formula  space group  case  method  remark  result
diamond cubic silicon  -  Fe_Si defect, charge 0, spin 2, about Cs symmetry, nucleus: Si with 3 Si at 2.33 to 2.37 Å and 1 Fe at 2.39 Å, 2.39 Å from the atom with the most spin, mean of 2 alike  HSE  -  net spin on the atom (in its Voronoi cell) 0.069 electrons; net s spin on the atom (in its PAW sphere) 0.002 electrons; net p spin on the atom (in its PAW sphere) 0.007 electrons; net d spin on the atom (in its PAW sphere) 0.004 electrons
3C-SiC  F-43m  interstitial Si, 3C polytype, charge +1, spin 1/2, about Cs symmetry, nucleus: Si with 4 C at 1.80 to 1.93 Å and 1 Si at 2.32 Å, 2.32 Å from the atom with the most spin  DD-PBE0 on HSE06 geometries  this charge is never the stable one; the state is in doubt  net spin on the atom (in its Voronoi cell) 0.024 electrons